Computed values

Within r²SCAN with HSE06 band edges, Nb$_{3}$In deposited on AlGaN$_{2}$ (10$\bar{1}$0) (remark: this method failed its lab check) is found to have an n-type Schottky barrier of 1.85 eV and a p-type Schottky barrier of 2.33 eV. a film of MgAl$_{2}$O$_{4}$ (100) [Fd$\bar{3}$m] on WC (10$\bar{1}$0) [P$\bar{6}$m2] was studied in r²SCAN+rVV10 (remark: an idealized interface; this method failed its lab check), where its high-frequency (clamped-ion) inverse interface capacitance equals 1.9 m²/F and its EOT increase with ions held fixed equals 0.6 Å. Within r²SCAN+rVV10, R-3 La4Ti3O12(10-14) on F-43m AlAs(100) is found to have a separation work of 1.95 J/m2, a closest atomic contact across the interface of 1.73 Å and a potential step due to the interface dipole of -2.68 eV. a film of Ir$_{3}$Si$_{4}$ (100) [Pnma] on AlInAs$_{2}$ (001) [P$\bar{4}$m2] [zincblende (100)] was studied in r²SCAN+rVV10, where its closest atomic contact across the interface equals 2.40 Å and its potential step due to the interface dipole equals 0.51 eV. Within r²SCAN with HSE06 band edges, IrSn on β-Ga2O3(100) (remark: this method failed its lab check) is found to have an n-type Schottky barrier of 0.63 eV and a p-type Schottky barrier of 3.56 eV. Within r²SCAN+rVV10 with HSE06 band edges, Pm-3m ZrIr3(100) on Fm-3m LiF(100) (remark: this method failed a lab check: a barrier's change between two metals on one substrate) is found to have an n-type Schottky barrier of 5.06 eV and a p-type Schottky barrier of 6.79 eV. the β-(In$_{0.125}$Ga$_{0.875}$)$_{2}$O$_{3}$/β-AlIn$_{0.5}$Ga$_{0.5}$O$_{3}$ interface on a (010) β-Ga$_{2}$O$_{3}$ substrate was studied in a dielectric-dependent hybrid+SOC, where its E$_{c}$(second layer) - E$_{c}$(first layer) equals 0.261 eV, its calculated E$_{g}$(first layer) equals 4.846 eV and its calculated E$_{g}$(second layer) equals 5.138 eV. I-42d CdSiAs2(110) on I-42d CdGeAs2(110) was studied in r²SCAN+rVV10 with dielectric-dependent hybrid r²SCAN band edges (remark: not checked against measurements), where its E$_{v}$(film) - E$_{v}$(substrate) equals -0.25 eV and its E$_{c}$(film) - E$_{c}$(substrate) equals 0.83 eV. Mg impurity on the Ga site at the Pt(001)/GaAs(001) interface (1.56×10¹⁴ per cm²) was studied in r²SCAN (remark: the Fermi level reaches a band edge; an idealized interface; this method failed its lab check on Si and Ge), where its electron barrier height equals 0.93 eV and its p-type Schottky barrier height equals 0.03 eV. Within r²SCAN+rVV10, Sr$_{2}$TiO$_{4}$ (001) (K2NiF4 structure) with an Au (111) overlayer (remark: this method failed a lab check: a work of adhesion's change between two substrates) is found to have an ideal work of separation (W$_{sep}$) of 0.83 J/m2, an interfacial work of adhesion (bounded above by 2γ of the metal) of 0.83 J/m2 and a wetting angle θ of 109 degrees. a film of CaF$_{2}$ (111) [Fm$\bar{3}$m] on Mo$_{2}$N (101) [I4$_{1}$/amd] was studied in r²SCAN+rVV10 (remark: this method missed its lab check), where its static dielectric constant κ of the film's parent bulk crystal perpendicular to the interface equals 7.05 and its surface-normal component of the film material's bulk electronic dielectric tensor equals 2.20. Within r²SCAN+rVV10, a film of AlSb (110) [F$\bar{4}$3m] on AgInSe$_{2}$ (110) [I$\bar{4}$2d], lattice match 4 is found to have a separation work of 0.65 J/m2, a minimum atom–atom separation across the interface of 2.40 Å and an interface dipole barrier of -0.16 eV. Within r²SCAN+rVV10, a film of PrMg (110) [Pm$\bar{3}$m] on CdO (100) [Fm$\bar{3}$m] (remark: this method failed a lab check: work of separation) is found to have a separation work of 2.92 J/m2. Within r²SCAN+rVV10 with HSE06 band edges, P42/mnm TaO2(100) on P63/m Sr3GaN3(0001) (remark: this method failed a lab check: a barrier's change between two metals on one substrate) is found to have an n-type Schottky barrier of -0.33 eV and a p-type Schottky barrier of 1.75 eV. Within HSE06+SOC, In0.8125Ga0.1875P/In0.5625Al0.4375As on GaAs0.625Sb0.375(001) is found to have an E$_{c}$(second layer) - E$_{c}$(first layer) of 0.088 eV, an E$_{v}$(first layer) - E$_{v}$(second layer) of -0.262 eV, a calculated E$_{g}$(first layer) of 1.490 eV and a calculated E$_{g}$(second layer) of 1.317 eV. Within r²SCAN+rVV10, PtSi (111) (MnP structure) with a Cu (001) overlayer is found to have an ideal work of separation (W$_{sep}$) of 2.94 J/m2, an interfacial work of adhesion (bounded above by 2γ of the metal) of 2.94 J/m2, a wetting angle θ of 63 degrees and an equilibrium interface separation d$_{eq}$ of 1.60 Å.